First-principles data

Crystal; System; Theory; Remark; Shortest bond from adsorbate S to surface Mo [Å]
BuSH adsorbed on bare Mo(110); coverage 0.89 per nm², intact; rev-vdW-DF2; at best metastable, as a reacted form is lower in r2SCAN+rVV10; 2.43